Simulation summary

Calculations on TaAu5 [P-62m] with EAM (force field) (remark: without LO-TO splitting) yield a top zone-centre optical mode of 117 cm⁻¹.
Calculations on ordered SrSi1.5Ge0.5 [Pmm2] with r2SCAN+D3(BJ) yield a density of states within about 0.2 eV of the Fermi energy of 0.340 states/eV per atom.
Calculations on CaMo2O5 [P21/m] (+3% biaxial (100) strain at constant perpendicular cell length) with PET-MAD-S 1.6 (machine-learned potential) yield an energy relative to the unstrained structure of 20.37 meV atom⁻¹ and an average of the two in-plane principal stresses (tension taken as positive) of 7.616 GPa.
With HSE06+D3, we obtain for BeSe [P-3m1] a volume of 18.4 Å3/atom.
With DFT-PBEsol, we obtain for Cu2CdSnTeS3 [Cm] a polycrystalline transverse sound velocity of 2.080 km s⁻¹ and a Debye temperature from elastic constants of 246.0 K.
Calculations on Ti2NbCN2 [Imm2] with DFT-HSE06 yield a computed VBM–CBM gap of 0.00 eV.
With DFT (LDA), we obtain for PdIn2 [Fm-3m] a density of states within about 0.2 eV of the Fermi energy of 0.363 states/eV per atom and an average Fermi velocity of 11.96 10⁵ m/s.
Calculations on BaCaAg2Te2F2 [P4mm] (at 2 gigapascals) with DFT-r2SCAN yield a volume of 22.2 Å3/atom.
Calculations on Hf3Mg2 [R-3m] with DFT-PBEsol yield a min. optical phonon freq. at Γ (imag. as negative) of 81.28 cm⁻¹.
Experimentally, MgO (Fm-3m) has an electron mobility of 10 cm²/(V s). Calculations on MgO [Fm-3m] with PBEsol on HSE06 bands+SOC yield a mean mobility of electrons over crystal directions at 300 K of 317.2 cm²/(V s), an average in-plane electron mobility at 300 K (strain plane) of 317.2 cm²/(V s) and a μ_e at 300 K (⊥ strained plane) of 317.2 cm²/(V s).
Calculations on Ag4SiGeTe6 [Cm] with DFT-r2SCAN yield a volume of 31.0 Å3/atom.
With DFT-r2SCAN, we obtain for RbAlPH [P63mc] a volume of 21.8 Å3/atom.
Calculations on FrKI2 [R-3m] with DFT-PBEsol yield a static k value of 5.8.
With WC, we obtain for Zr2TiNi [P4mm] a computed VBM–CBM gap of 0.00 eV.
With DFT-r2SCAN, we obtain for PbCd4Te2Se3 [Cm] a computed VBM–CBM gap of 1.63 eV.
With DFT-PBEsol, we obtain for V2CSn MAX phase a bulk elastic modulus of 148 GPa.
Calculations on BaSrIn2N2 [Imma] with DFT-PBEsol yield an isotropic aggregate V_P of 4.038 km s⁻¹, a polycrystalline transverse sound velocity of 2.263 km s⁻¹ and a Debye temperature from elastic constants of 268.8 K.
With HSEsol, we obtain for LaEuPo2 [P4/mmm] (+0.75% shear, axes [001] and [100]) a density of states within about 0.2 eV of the Fermi energy of 0.324 states/eV per atom, a spin polarisation near the Fermi level of 3.16 %, a maximum local spin moment of 6.988 μ_B, an energy relative to the unstrained structure of 0.086 meV atom⁻¹ and a shear stress σ_s of 0.102 GPa.
Calculations on TaHfMo4 [P-3m1] (keeping the TaNbMo4 lattice) with DFT-r2SCAN yield a ⟨d_NN⟩ of 2.748 Å and an average nearest-neighbor distance at the 8-coordinate Hf site of 2.783 Å.
With DFT-HSE06, we obtain for tetragonal TlInTe2 [I4/mcm] (at 3 gigapascals) a computed E_g^dir of 0.821 eV.
With TASK, we obtain for 2H delafossite CuAlO2 (+2% biaxial (11-20) strain at constant perpendicular cell length) a computed E_g^dir of 3.189 eV.
Calculations on HgGeSb2 [R-3m] with BEEF-vdW yield an E_f of 0.22 eV atom⁻¹.
With DFT-r2SCAN, we obtain for Na2LiTlI4 [Cmmm] (ε_biax = -0.5% in the (010) plane) a volume of 34.4 Å3/atom.
With SOGGA, we obtain for CsSnCl2Br [Cm] a bulk elastic modulus of 15 GPa.